Computed values

formula, symmetry, system, measured, method, remark, result
ordered Sn₀.₅Ge₀.₅Se₀.₂₅Te₀.₇₅, "Pm, #6", -1.5% uniaxial strain along [100], -, rev-vdW-DF2, -, strain energy 0.453 meV per atom; uniaxial normal stress (compression negative) -0.306 GPa
wurtzite ZnS, P63mc, -, "a = 3.814, c = 6.257 Å (wurtzite), density = 4.09 g/cm³ (wurtzite 2H, X-ray density)", DFT-PBEsol, -, unit-cell edge length a 3.783 Å; unit-cell parameter c 6.211 Å; density 4.203 g/cm3; average nearest-neighbour interatomic distance 2.320 Å; d_min(S–first shell) 2.320 Å; first-shell S bond distance (max.) 2.324 Å
GeNiTi, "F-43m, #216", on the lattice of TiNiSn, -, PW91, -, largest on-site spin moment 0.000 μ_B
CoF₄Ni, "Cmmm, #65", -, -, DFT-PBE, -, formation energy -1.71 eV atom⁻¹
AgCu₇O₄, "R-3m, #166", -, -, DFT-PBE, -, atomic volume 13.8 A^3/atom
OSnYb₃, "Pm-3m, #221", -, -, r2SCAN+rVV10, -, DOS within ~0.2 eV of E_F 0.603 states/eV per atom; modulus of rigidity (Hill average) 55.57 GPa; aggregate Young's modulus Y (VRH) 133.1 GPa; stiffness matrix element C11 146.9 GPa; stiffness matrix element C12 36.41 GPa; stiffness matrix element C44 55.78 GPa
FeMnNi, "Imm2, #44", -1.2% biaxial strain in the (001) plane, -, DFT-PBEsol, doubtful, first-shell Mn bond distance (max.) 2.515 Å; out-of-plane strain normal to (001) 0.823 %
hexagonal close-packed metallic silver, -, "+2.4% biaxial strain in the (10-10) plane, other dimensions held", -, SCC-DFTB (tight binding), without LO-TO splitting, highest phonon wavenumber at q = 0 (without LO–TO splitting) 103 cm^-1
ordered InGa₀.₅Al₀.₅O₃, "R3, #146", -3% biaxial strain in the (0001) plane, -, SevenNet-0 (machine-learned potential), -, atomic volume 10.7 A^3/atom
N₂PV₆, "P-31c, #163", -, -, DFT (LDA), -, density 6.015 g/cm3; average nearest-neighbour interatomic distance 2.000 Å; unit-cell edge length a 5.090 Å; unit-cell parameter c 8.972 Å
Hf₂Mg₃O₇, "Cmc2₁, #36", -, -, PBE0, -, computed minimum direct band gap 6.949 eV
MoN₄NbTi₂, "P4/mmm, #123", at 2 GPa, -, DFT-PBEsol, -, volume change -0.617 %